First-principles data

r²SCAN on r²SCAN+rVV10 geometries predicts that a surface Mo atom (bonded to H and 10 Mo, and to B of the adsorbate; 0.1 Å above the adsorbate-free surface's top heavy atom; one of 3 alike) beside reacted B2H6 (split into B2H5 (on Mo) and H (on Mo)) on clean Mo(110) (at a coverage of 0.89/nm²) (remark: other products may be lower) has a Bader charge on Mo in the ground state of 0.19 e, a final-state Bader charge of Mo, including the core-hole charge of -0.26 e and a max–min spread in initial-state Mo 3d5/2 chemical shifts among like atoms of 0.21 eV.